DFT results

Within r2SCAN meta-GGA, rhombohedral YAl₂Ga₂N₅ in R3m (lattice parameters set to ScAl₂Ga₂N₅ values) is found to have a mean NN distance of 1.909 angstrom and an average Y-site bond length (4 nearest neighbors) of 2.144 angstrom.
Within optB88-vdW, Al6P2AsSb3 in P3m1 (+3% biaxial strain in the (11-20) plane) (remark: doubtful: the gap is so narrow that the bands may be crossed or inverted) is found to have a theoretical bandgap of 0.04 eV.
cubic CaLaCoGa in F4̄3m was studied in HSE06 hybrid DFT (remark: not the ground state), where its C44 equals 37.21 GPa, its maximum spin magnetic moment on a single atom equals 2.007 μB, its VRH Poisson's ratio equals 0.241, its polycrystalline longitudinal elastic wave velocity vl equals 4.141 km s⁻¹, its transverse elastic wave velocity in the polycrystal equals 2.418 km s⁻¹ and its θD from elastic constants equals 271.9 K.
Within DFT (PBEsol), orthorhombic Cd₃SeTe₂ in Imm2 is found to have an average volume per atom of 32.0 Å³ per atom.
Within rev-vdW-DF2, tetragonal TaIrAl in I4mm is found to have a DOS near EF (about ±0.2 eV) of 0.608 states/eV per atom and a ⟨vF⟩ of 4.101 10⁵ m/s.
K3Cu2AgC6 in C2/m was studied in r2SCAN meta-GGA, where its average distance from Cu to its 2 nearest neighbors equals 1.832 angstrom and its average distance from Ag to its 2 nearest neighbors equals 2.025 angstrom.
Within HSE06 hybrid DFT, rhombohedral Pb₄SSe₂Te in R3m (under biaxial strain of +3% in the (112̄0) plane) is found to have a c of 44.30 angstrom, a density of 7.655 g/cm3, a mean NN distance of 2.951 angstrom, a min. S–1NN distance of 2.839 angstrom, a maximum first-shell bond length around sulfur of 3.371 angstrom and a strain along the (112̄0) plane normal of -1.855 %.
Within r2SCAN meta-GGA, TaNi2 in Immm is found to have a DOS near EF (about ±0.2 eV) of 0.397 states/eV per atom, a ⟨vF⟩ of 4.471 10⁵ m/s, a Hill-averaged shear modulus GH of 85.98 GPa, an E_VRH of 229.6 GPa, a VRH Poisson's ratio of 0.335 and a polycrystalline longitudinal elastic wave velocity vl of 5.212 km s⁻¹.
Within HSE06 hybrid DFT, cubic BaY₂O₄ in Fd3̄m is found to have a theoretical direct gap Eg,dir of 5.254 eV.
trigonal Na₂InScS₄ in P3̄m1 was studied in PET-MAD-S 1.6 (machine-learned potential) (remark: without LO-TO splitting), where its highest optical phonon frequency at Γ equals 360 cm-1.
cubic Ba₂HfPtO₆ in Fm3̄m was studied in M05, where its theoretical direct gap Eg,dir equals 4.819 eV.
rhombohedral SrHfP₂ in R3̄m was studied in HSE06 hybrid DFT, where its DOS near EF (about ±0.2 eV) equals 0.069 states/eV per atom.
Within r2SCAN meta-GGA, tetragonal Hg₂STe in P4̄m2 (under biaxial strain of +1% in the (001) plane) is found to have a strain along the (001) plane normal of -1.486 %.
Within vdW-DF-cx, monoclinic CaMg₃Se₄ in Cm (uniaxially strained by -1.2% along [010]) is found to have a strain-induced change in total energy of 0.443 meV/atom and a uniaxial tensile stress (negative in compression) of -0.408 GPa.
Within r2SCAN+D3(BJ), monoclinic TlCl₂Br in Cm (3 GPa) is found to have a wavenumber of the lowest-lying optical phonon at the Brillouin zone centre (negative if imaginary) of 34.31 cm-1.
Within DD-RSH-CAM, tetragonal LaTaO₄ in I4₁/amd (lattice parameters set to LaVO₄ values) is found to have a theoretical bandgap of 7.98 eV.